Calculated properties

amorphous phase of In-Ga-Zn-O with 3:2:1 cation stoichiometry, O atom (of a hydroxyl; neighbours In at 2.04 Å (which has 5 O), In at 2.16 Å (6 O); H at 0.984 Å; 0.98 Å from the defect) at interstitial H (charge -1; as a hydroxyl; nearest metals In at 2.6 Å, In at 2.7 Å, In at 2.9 Å, In at 2.9 Å and Ga at 3.2 Å) by LAK on r2SCAN geometries (remark: such values missed their lab check; a learned potential made the glass; it may ionize in a larger cell; metals trap two of the electrons, and in HSE06 such forms are almost never as stable as charge +1; the sign means little, as η is near 1) → ¹⁷O NMR quadrupolar coupling parameter C_Q 5.76 MHz, η_Q 0.94
AlMe3 adsorbed on bare β-Si3N4(0001), coverage 0.67 per nm², reacted: split into Al (on N) and 3 × CH3 (on Si), 3 Al-C bonds opened by RPBE-D3//r2SCAN+rVV10 (remark: not checked against measurements; counts from the monomer, though the vapour can be largely dimers; the surface is metastable, as it has a lower form; other products may be lower) → reactive adsorption energy relative to the gas-phase molecule (negative = exothermic) -7.20 eV